Simulation summary

r2SCAN gives an O atom (bonded to 2 In and 1 Ga; to 1 In and 2 Ga without the defect; 3.20 Å from the defect) at an O vacancy (charge 0; the missing O was bonded to 1 In, 1 Ga and 2 Zn; nearest metals Zn at 1.5 Å, Ga at 2.0 Å, Zn at 2.3 Å, In at 2.9 Å and Ga at 3.3 Å) in InGaZnO4 (amorphous) (remark: such values missed their lab check; a learned potential made the glass) a ¹⁷O C_Q of 5.34 MHz and a quadrupolar asymmetry of 0.36.
LAK on r2SCAN geometries gives an O atom (bonded to 3 In and 1 Zn at 2.01 to 2.33 Å) in amorphous In-Ga-Zn-O (In:Ga:Zn = 3:1:2) (defect-free, quenched sample 1) (remark: such values missed their lab check; a learned potential made the glass) a ¹⁷O C_Q of 3.63 MHz.
LAK on r2SCAN geometries gives an O atom (bonded to 1 Ga and 2 Zn; 2.30 Å from the defect) at an O vacancy (charge +2; the missing O was bonded to 1 In and 3 Zn; nearest metals In at 1.6 Å, Zn at 2.5 Å, Zn at 2.5 Å, Zn at 2.7 Å and Ga at 3.0 Å) in amorphous In-Ga-Zn oxide (In:Ga:Zn = 1:1:4) (remark: such values missed their lab check; a learned potential made the glass) a ¹⁷O C_Q of 4.52 MHz.
r2SCAN with semicore states gives an O atom (bonded to 4 In at 2.08 to 2.19 Å) in amorphous In-Ga-Zn-O (In:Ga:Zn = 2:2:1) (defect-free, quenched sample 7) (remark: such values missed their lab check; a learned potential made the glass) a ¹⁷O C_Q of 1.29 MHz.
r2SCAN predicts that an O atom (bonded to 1 Ga and 2 Zn; 2.97 Å from the defect) at interstitial H (charge -1; as a hydroxyl; nearest metals Zn at 2.3 Å, Ga at 2.3 Å, Ga at 2.5 Å, Ga at 3.2 Å and Zn at 3.3 Å) in amorphous ternary oxide containing gallium and zinc in a mole ratio of 1 to 1 (remark: such values missed their lab check; a learned potential made the glass; it may ionize in a larger cell; metals trap two of the electrons, and in HSE06 such forms are almost never as stable as charge +1; includes a lasting rearrangement of the glass; the sign means little, as η is near 1) has a ¹⁷O C_Q of -3.95 MHz and a quadrupolar asymmetry of 0.97.
r2SCAN with semicore states gives an O atom (bonded to 3 In and 1 Zn at 1.99 to 2.17 Å) in amorphous ternary oxide containing indium and zinc in a mole ratio of 2 to 1 (defect-free, quenched sample 1) (remark: such values missed their lab check; a learned potential made the glass) a ¹⁷O C_Q of 1.29 MHz.
LAK on r2SCAN geometries gives an O atom (bonded to 1 Ga and 2 Zn; 2.98 Å from the defect) at an O vacancy holding one H (charge +1; as H on metal; the missing O was bonded to 1 Ga and 3 Zn; nearest metals Zn at 1.8 Å, Zn at 1.9 Å, Zn at 2.3 Å, Ga at 2.8 Å and Zn at 3.3 Å) in amorphous In-Ga-Zn oxide (In:Ga:Zn = 1:3:6) (remark: such values missed their lab check; a learned potential made the glass) a ¹⁷O C_Q of 5.51 MHz.
HSE06 on r2SCAN geometries gives an O atom (bonded to 2 In, 1 Ga and 1 Zn; 3.87 Å from the defect) at interstitial H (charge +1; as a hydroxyl; nearest metals Zn at 2.3 Å, In at 2.6 Å, In at 2.7 Å, In at 2.7 Å and Zn at 3.0 Å) in amorphous In-Ga-Zn oxide (In:Ga:Zn = 5:1:3) (remark: such values missed their lab check; a learned potential made the glass) a ¹⁷O C_Q of 1.14 MHz.
r2SCAN gives an O atom (bonded to 3 In and 2 Zn; to 3 In and 1 Zn without the defect; 3.35 Å from the defect) at an O vacancy (charge 0; the missing O was bonded to 2 In and 2 Zn; nearest metals In at 1.7 Å, Zn at 2.3 Å, In at 2.5 Å, Zn at 2.6 Å and Zn at 3.1 Å) in amorphous ternary oxide containing indium and zinc in a mole ratio of 1 to 3 (remark: such values missed their lab check; a learned potential made the glass; it may ionize in a larger cell; includes a lasting rearrangement of the glass) a ¹⁷O C_Q of 4.64 MHz and a quadrupolar asymmetry of 0.29.
LAK on r2SCAN geometries gives an O atom (bonded to 3 In and 1 Zn; 3.23 Å from the defect) at interstitial H (charge +1; as a hydroxyl; nearest metals Zn at 2.5 Å, Zn at 2.6 Å, In at 2.8 Å, Zn at 2.9 Å and Zn at 3.0 Å) in amorphous In-Ga-Zn-O (In:Ga:Zn = 2:1:2) (remark: such values missed their lab check; a learned potential made the glass) a ¹⁷O C_Q of -0.89 MHz.
r2SCAN predicts that an O atom (bonded to 1 In, 1 Ga and 1 Zn; 3.32 Å from the defect) at an O vacancy (charge 0; the missing O was bonded to 3 In and 1 Zn; nearest metals In at 1.9 Å, In at 2.2 Å, Zn at 2.3 Å, In at 2.3 Å and Zn at 3.2 Å) in amorphous In-Ga-Zn-O (In:Ga:Zn = 4:2:3) (remark: such values missed their lab check; a learned potential made the glass; it may ionize in a larger cell) has a ¹⁷O C_Q of 3.68 MHz and a quadrupolar asymmetry of 0.13.
LAK on r2SCAN geometries gives an O atom (neighbours Zn at 1.93 Å (which has 4 O), Zn at 1.97 Å (3 O), In at 2.18 Å (5 O), In at 2.34 Å (5 O); 2.77 Å from the defect) at an O vacancy (charge 0; the missing O was bonded to 2 In and 1 Zn; nearest metals Zn at 1.7 Å, In at 1.7 Å, In at 2.1 Å, In at 3.2 Å and In at 3.4 Å) in amorphous In-Zn oxide (In:Zn = 1:1) (remark: such values missed their lab check; a learned potential made the glass) a ¹⁷O C_Q of 2.38 MHz and a quadrupolar asymmetry of 0.43.